Q: What does DFT-PBEsol give for InGa2BP3Sb (Amm2) (remark: doubtful)?
A: The mean electronic relative permittivity is 12.41 and the long-wavelength refractive index (mean over directions) is 3.523.

Task: estimate the DFT (r2SCAN) result for CaY2O4 (Cmcm).
Answer: mean electronic relative permittivity 3.845 and long-wavelength refractive index (mean over directions) 1.961

Task: estimate the AK13 result for layered perovskite K2SrTa2O7.
Answer: mean electronic relative permittivity 3.678, long-wavelength refractive index (mean over directions) 1.918 and birefringence (extraordinary less ordinary index) -0.128

Task: estimate the DFT-PBEsol result for ZnAsInS4 (Imma).
Answer: mean electronic relative permittivity 10.24 and long-wavelength refractive index (mean over directions) 3.199

Q: What does r²SCAN+D3(BJ) give for Cs2Na3LiBiAs (Pm) (remark: doubtful)?
A: The mean electronic relative permittivity is 6.698 and the long-wavelength refractive index (mean over directions) is 2.588.

Task: estimate the BLYP result for CaTaNO2 (I4/mcm).
Answer: mean electronic relative permittivity 7.777 and long-wavelength refractive index (mean over directions) 2.789

Q: What does DFT-PBEsol give for ordered Mg0.4Cd0.6Te (I-4m2) (uniaxial strain ∥ [100]: +0.8%) (remark: doubtful)?
A: The mean electronic relative permittivity is 7.313 and the long-wavelength refractive index (mean over directions) is 2.704.

Q: What does EV93 give for CsCaBN2 (I-4m2) (remark: doubtful)?
A: The mean electronic relative permittivity is 3.381 and the long-wavelength refractive index (mean over directions) is 1.839.

Q: What does DFT-PBEsol give for RbKPdBrCl3 (Pm)?
A: The mean electronic relative permittivity is 2.884 and the long-wavelength refractive index (mean over directions) is 1.698.

Q: What does DFT (r2SCAN) give for CaSnS3 (Pnma) (remark: doubtful)?
A: The mean electronic relative permittivity is 8.188 and the long-wavelength refractive index (mean over directions) is 2.861.

Task: estimate the DFT-PBEsol result for MgCdZn3O5 (Imm2) (remark: doubtful).
Answer: mean electronic relative permittivity 5.397, mean lattice thermal conductivity at 300 K 15.77 W/(m K), mean lattice thermal conductivity at 300 K with a single isotope of each element 16.77 W/(m K) and long-wavelength refractive index (mean over directions) 2.323

Q: What does DFT (r2SCAN) give for NbVO5 (Ama2) ((001) plane strained biaxially by +1.2%)?
A: The mean electronic relative permittivity is 3.408 and the long-wavelength refractive index (mean over directions) is 1.846.

Q: What does DFT-PBEsol give for ordered In0.5Al0.5P0.5As0.5 (Cc) (remark: doubtful)?
A: The mean electronic relative permittivity is 10.52 and the long-wavelength refractive index (mean over directions) is 3.244.

Q: What does AM05 give for CsNbTeO6 (P312)?
A: The mean electronic relative permittivity is 3.457, the long-wavelength refractive index (mean over directions) is 1.859 and the birefringence (extraordinary less ordinary index) is -0.371.

Q: What does DFT-PBEsol give for Sr2In2O2Te3 (C2/m) (remark: doubtful)?
A: The mean electronic relative permittivity is 10.07 and the long-wavelength refractive index (mean over directions) is 3.173.

Q: What does DFT-PBEsol give for LiCdInSe3 (Cm) (+2.4% (001) biaxial strain, out-of-plane dimension fixed) (remark: doubtful)?
A: The mean electronic relative permittivity is 6.664 and the long-wavelength refractive index (mean over directions) is 2.581.

Task: estimate the r²SCAN+D3(BJ)-ATM result for ordered LiI0.5Br0.5 (I-42d).
Answer: mean electronic relative permittivity 2.909, long-wavelength refractive index (mean over directions) 1.706 and birefringence (extraordinary less ordinary index) 0.003

Task: estimate the r²SCAN+D3(BJ)-ATM result for SiCN2 (Pmn21) (+3% biaxial strain in the (001) plane, other dimensions held).
Answer: mean electronic relative permittivity 5.238 and long-wavelength refractive index (mean over directions) 2.289

Task: estimate the DFT-PBEsol result for Al2ZrO5 (Cmcm).
Answer: mean electronic relative permittivity 3.705 and long-wavelength refractive index (mean over directions) 1.925

Task: estimate the r²SCAN+D4 result for Ga4P3As (P3m1) (+1% biaxial strain in the (11-20) plane).
Answer: mean electronic relative permittivity 9.691 and long-wavelength refractive index (mean over directions) 3.113

Q: What does DFT-PBEsol give for Fr2YInI6 (Fm-3m)?
A: The mean electronic relative permittivity is 4.433, the long-wavelength refractive index (mean over directions) is 2.105 and the birefringence (extraordinary less ordinary index) is 0.000.

Task: estimate the DFT-PBEsol result for MoW2N6 (C222) (1.5 GPa) (remark: doubtful).
Answer: mean electronic relative permittivity 11.72 and long-wavelength refractive index (mean over directions) 3.424

Task: estimate the DFT-PBEsol result for CuPS3 (P42/mnm) (uniaxial strain ∥ [001]: +2.4%) (remark: doubtful).
Answer: mean electronic relative permittivity 7.701 and long-wavelength refractive index (mean over directions) 2.775

Task: estimate the DFT-PBEsol result for KRb3Sr4Bi4 (I4mm) (remark: doubtful).
Answer: mean electronic relative permittivity 7.115 and long-wavelength refractive index (mean over directions) 2.667